BEEF-vdW run on In2PdSc, (001) thin film, thickness ≈ 11 Å, indices referred to the ordered cell, Sn substituted for the outermost In finished: electronic DOS in a window of about ±0.2 eV centered on the Fermi energy = 0.832 states/eV per atom
DFT (PBEsol) run on VMnAl2, (110) film, about 12 Å thick, with Si for the outermost Al (remark: doubtful) finished: electronic DOS in a window of about ±0.2 eV centered on the Fermi energy = 0.458 states/eV per atom, spin polarisation in the vicinity of the Fermi level = -55.68 %, maximum local spin moment = 1.578 μ_B
DFT (r2SCAN) run on Sr4Ba5 (space group No. 139) finished: electronic DOS in a window of about ±0.2 eV centered on the Fermi energy = 1.295 states/eV per atom
hybrid DFT (HSE06) run on Al2Ga2Yb (space group No. 139), (100) surface, film 4.1 angstroms in thickness (remark: doubtful) finished: electronic DOS in a window of about ±0.2 eV centered on the Fermi energy = 0.423 states/eV per atom
hybrid DFT (HSE06) run on Cu9Ag (space group No. 83), (101) surface, film 12.2 angstroms in thickness (remark: doubtful) finished: electronic DOS in a window of about ±0.2 eV centered on the Fermi energy = 0.224 states/eV per atom
DFT (r2SCAN) run on Au5Ba (space group No. 191) finished: electronic DOS in a window of about ±0.2 eV centered on the Fermi energy = 0.354 states/eV per atom
WC run on Sc2RhZn (space group Fm-3m), (110) surface, 11.5 Å film (remark: doubtful) finished: electronic DOS in a window of about ±0.2 eV centered on the Fermi energy = 0.722 states/eV per atom
rMS-RPBEl run on SnPt4 (space group No. 74) finished: electronic DOS in a window of about ±0.2 eV centered on the Fermi energy = 0.607 states/eV per atom
HSE03+SOC run on ordered WGe0.5Si1.5 (space group No. 11), (010) surface, film 9.1 angstroms in thickness (remark: doubtful) finished: electronic DOS in a window of about ±0.2 eV centered on the Fermi energy = 0.410 states/eV per atom
hybrid DFT (HSE06) run on Ga3NiIr2Ti3 (space group No. 189), (10-10) surface, film 6.1 angstroms in thickness finished: electronic DOS in a window of about ±0.2 eV centered on the Fermi energy = 0.717 states/eV per atom
DFT (LDA) run on TaCoAl2 (space group P4/mmm), (110) surface, 6.0 Å film finished: electronic DOS in a window of about ±0.2 eV centered on the Fermi energy = 0.984 states/eV per atom, maximum local spin moment = 0.359 μ_B
DFT (PBEsol) run on kotulskite (PdTe) (space group P63/mmc), (10-10) surface, 14.4 Å film finished: electronic DOS in a window of about ±0.2 eV centered on the Fermi energy = 0.492 states/eV per atom
DFT (PBEsol) run on ordered Ta2W2.5Mo0.5 (space group No. 123) finished: electronic DOS in a window of about ±0.2 eV centered on the Fermi energy = 0.512 states/eV per atom, G_Hill = 103.1 GPa, Hill Young's modulus EH = 274.6 GPa, elastic stiffness c11 = 432.1 GPa, elastic stiffness c12 = 205.3 GPa, elastic stiffness c13 = 183.5 GPa
r²SCAN+SOC run on Sr3In4Ga2 (space group C2/m) finished: electronic DOS in a window of about ±0.2 eV centered on the Fermi energy = 0.347 states/eV per atom
vdW-DF2 run on PdCa3Ba (space group No. 194), (10-10) surface, film 7.0 angstroms in thickness (remark: doubtful) finished: electronic DOS in a window of about ±0.2 eV centered on the Fermi energy = 0.819 states/eV per atom
DFT (PBEsol) run on Ga2Zn3Ag2 (space group No. 12), (100) surface, film 13.0 angstroms in thickness (remark: doubtful) finished: electronic DOS in a window of about ±0.2 eV centered on the Fermi energy = 0.327 states/eV per atom
DFT (LDA) run on ZnAgHf (space group No. 107), (110) surface, film 10.8 angstroms in thickness finished: electronic DOS in a window of about ±0.2 eV centered on the Fermi energy = 0.707 states/eV per atom
DFT (r2SCAN) run on CaMg5Sn6, (010) film, about 14 Å thick ({110} on the underlying tetragonal axes), with Zn for the outermost Mg (remark: doubtful) finished: electronic DOS in a window of about ±0.2 eV centered on the Fermi energy = 0.359 states/eV per atom
BLYP run on CdPt2Ca2, (010) thin film, ~9 Å thick, outermost Pt replaced by Ni finished: electronic DOS in a window of about ±0.2 eV centered on the Fermi energy = 0.447 states/eV per atom
optB88-vdW run on Pd2ZrMg (space group No. 123), (110) surface, film 6.8 angstroms in thickness finished: electronic DOS in a window of about ±0.2 eV centered on the Fermi energy = 0.519 states/eV per atom
DFT (r2SCAN) run on In3Ir2TiZr2 (space group No. 38), (010) surface, film 12.9 angstroms in thickness finished: electronic DOS in a window of about ±0.2 eV centered on the Fermi energy = 0.569 states/eV per atom
DFT (PBEsol) run on RhMn5 (space group No. 189), (10-10) surface, film 3.8 angstroms in thickness (remark: doubtful: the cells may differ in a second way, such as a distortion that only some of them made, so their differences needn't come from the stated change) finished: electronic DOS in a window of about ±0.2 eV centered on the Fermi energy = 1.030 states/eV per atom, spin polarisation in the vicinity of the Fermi level = 36.71 %, maximum local spin moment = 3.889 μ_B
WC run on NbAlC2 (space group No. 166), (11-20) surface, film 4.7 angstroms in thickness finished: electronic DOS in a window of about ±0.2 eV centered on the Fermi energy = 0.436 states/eV per atom
DFT (r2SCAN) run on IrLaGe, (001) thin film, slab thickness of about 10 Å, surface indexed in the ordered cell finished: electronic DOS in a window of about ±0.2 eV centered on the Fermi energy = 0.601 states/eV per atom
r²SCAN-L run on YPdAuIn (space group F-43m) finished: electronic DOS in a window of about ±0.2 eV centered on the Fermi energy = 0.522 states/eV per atom, avg. Fermi velocity vF = 6.791 10⁵ m/s
vdW-DF2 run on Al3CoRh2 (space group No. 123), (110) surface, film 8.3 angstroms in thickness finished: electronic DOS in a window of about ±0.2 eV centered on the Fermi energy = 0.485 states/eV per atom, spin polarisation in the vicinity of the Fermi level = -11.98 %, maximum local spin moment = 0.298 μ_B
DFT (PBEsol) run on PbAgDy (space group No. 186), (11-20) surface, film 4.8 angstroms in thickness finished: electronic DOS in a window of about ±0.2 eV centered on the Fermi energy = 3.001 states/eV per atom, spin polarisation in the vicinity of the Fermi level = -78.64 %, maximum local spin moment = 4.609 μ_B
DFT (PBEsol) run on Zn2WTi5 (space group No. 139), (100) surface, film 9.0 angstroms in thickness finished: electronic DOS in a window of about ±0.2 eV centered on the Fermi energy = 1.473 states/eV per atom
DFT (PBEsol) run on Ga3InCu (space group No. 11), (010) surface, film 3.9 angstroms in thickness (remark: doubtful) finished: electronic DOS in a window of about ±0.2 eV centered on the Fermi energy = 0.324 states/eV per atom
hybrid DFT (HSE06) run on MoV4, (0001) thin film, around 9 Å thick, {111} surface in the parent cubic setting finished: electronic DOS in a window of about ±0.2 eV centered on the Fermi energy = 0.799 states/eV per atom
DFT (LDA) run on ordered Ta1.5Nb0.5Mn (space group No. 123), (110) surface, film 8.7 angstroms in thickness finished: electronic DOS in a window of about ±0.2 eV centered on the Fermi energy = 1.098 states/eV per atom
HSE03 run on BiMg5 (space group No. 155), (10-10) surface, film 8.0 angstroms in thickness finished: electronic DOS in a window of about ±0.2 eV centered on the Fermi energy = 0.377 states/eV per atom